First-principles data

Task: estimate the PET-OMat-S (machine-learned potential) result for PbCdS2 (Cm) (-2.25% uniaxial strain along [001]).
Answer: energy difference ΔE with respect to the unstrained lattice 2.180 meV per atom and uniaxial stress (tension positive) -1.320 GPa

Q: What does PET-MAD-S 1.6 (machine-learned potential) give for LiCl (P63mc) (+1.5% shear strain between [0001] and [11-20])?
A: The energy difference ΔE with respect to the unstrained lattice is 0.129 meV per atom and the shear stress component is 0.124 GPa.

Q: What does PET-OMAD-S (machine-learned potential) give for tetragonal Ba2TiSnO6 (P4/mmm) (under biaxial strain of +2% in the (001) plane)?
A: The energy difference ΔE with respect to the unstrained lattice is 9.843 meV per atom and the average in-plane normal stress (+ tensile, − compressive) is 5.697 GPa.

Q: What does DFT-LDA give for monoclinic ZrCl4 (P2/c) (uniaxial [100] strain of -2.4%)?
A: The energy difference ΔE with respect to the unstrained lattice is 0.957 meV per atom and the uniaxial stress (tension positive) is -0.515 GPa.

Q: What does DFT (r2SCAN) give for orthorhombic ZnSb (Pbca) (-2% uniaxial strain along [100])?
A: The energy difference ΔE with respect to the unstrained lattice is 2.587 meV per atom and the uniaxial stress (tension positive) is -1.714 GPa.

Q: What does rev-vdW-DF2 give for hexagonal W3MoSe8 (P-6m2) (uniaxial [1-100] strain of +1.5%)?
A: The energy difference ΔE with respect to the unstrained lattice is 2.477 meV per atom and the uniaxial stress (tension positive) is 2.585 GPa.

Q: What does PET-MAD-S 1.6 (machine-learned potential) give for rock-salt MgS (shear strain of +3.6% between the [001] and [110] directions)?
A: The energy difference ΔE with respect to the unstrained lattice is 3.967 meV per atom and the shear stress component is 2.025 GPa.

Q: What does DFT (PBEsol) give for monoclinic Li2TaNbO6 (C2) (uniaxial [010] strain of -2%)?
A: The energy difference ΔE with respect to the unstrained lattice is 2.647 meV per atom and the uniaxial stress (tension positive) is -3.152 GPa.

Task: estimate the SevenNet-0+D3(BJ) (machine-learned potential) result for monoclinic CrF2 (P2_1/c) (uniaxial [100] strain of +2.25%, laterally clamped) (remark: doubtful: it relaxed to a cell whose proportions differ from the given one's by over 8%).
Answer: energy difference ΔE with respect to the unstrained lattice 1.059 meV per atom and uniaxial stress (tension positive) 1.083 GPa

Task: estimate the CHGNet 0.3.0 (machine-learned potential) result for rhombohedral Sr3CoIrO6 (R-3c) (+4.5% biaxial (0001) strain at constant perpendicular cell length).
Answer: energy difference ΔE with respect to the unstrained lattice 30.06 meV per atom and average in-plane normal stress (+ tensile, − compressive) 6.918 GPa

Q: What does EAM (force field) give for monoclinic TiTaMo4 (P2/m) (+1.5% biaxial (001) strain at constant perpendicular cell length)?
A: The energy difference ΔE with respect to the unstrained lattice is 10.67 meV per atom and the average in-plane normal stress (+ tensile, − compressive) is 6.748 GPa.

Q: What does Stillinger-Weber (force field) give for trigonal CdZn2S3 (P3m1) (under biaxial strain of +0.8% in the (0001) plane)?
A: The energy difference ΔE with respect to the unstrained lattice is 1.263 meV per atom and the average in-plane normal stress (+ tensile, − compressive) is 1.198 GPa.

Q: What does PET-OMat-S (machine-learned potential) give for Ge3Si3N8 (P-6) (-1.6% biaxial strain in the (0001) plane)?
A: The energy difference ΔE with respect to the unstrained lattice is 8.520 meV per atom and the average in-plane normal stress (+ tensile, − compressive) is -7.363 GPa.

Q: What does Tersoff (force field) give for wurtzite ZnO (uniaxial [11-20] strain of +1%, laterally clamped)?
A: The energy difference ΔE with respect to the unstrained lattice is 0.723 meV per atom and the uniaxial stress (tension positive) is 1.880 GPa.

Task: estimate the PET-OMAD-S (machine-learned potential) result for Ti4Fe2O (C2/m) (+1.5% biaxial strain in the (001) plane, other dimensions held).
Answer: energy difference ΔE with respect to the unstrained lattice 6.721 meV per atom and average in-plane normal stress (+ tensile, − compressive) 5.404 GPa

Task: estimate the DFT (PBE) result for orthorhombic Hf2ZrNbO8 (Pmm2) (under biaxial strain of -1.2% in the (010) plane).
Answer: energy difference ΔE with respect to the unstrained lattice 2.840 meV per atom and average in-plane normal stress (+ tensile, − compressive) -3.490 GPa